Simulation summary

Formula	Space group	lab value	Functional	Remark	Formation energy [eV/atom]
NaInS2	R3m	-	DFT-r2SCAN	-	-1.08
Pt3IrSi2	P-4m2	-	DFT-r2SCAN	-	-0.79
Na2CdSbH	P4/mmm	-	DFT (LDA)	-	-0.28
RuAl2	Fddd	-	DFT-HSE06	doubtful: it includes the strain energy of another functional's geometry	-0.89
ordered MgSe0.5Te0.5	I-42d	-	PBEsol+D3(BJ)	doubtful: it includes the strain energy of another functional's geometry	-0.97
YRhIn2	Cmcm	-	DFT-r2SCAN	-	-0.74
TaVAl	Imma	-	DFT-PBEsol	-	-0.19
WNi3	I4/mmm	-	DFT-PBEsol	-	-0.11
Rb2LiLuF6	Fm-3m	-	DFT-PBEsol	-	-3.34
Al4NP2Sb	P-4m2	-	DFT-r2SCAN	-	-0.54
HgS	P42/mnm	HgS (phase not stated): formation enthalpy -58.16 kJ/mol (298 K)	DFT-r2SCAN	-	-0.20
Rh3CuAl4	P4/mmm	-	DFT (LDA)	doubtful: it includes the strain energy of another functional's geometry	-0.89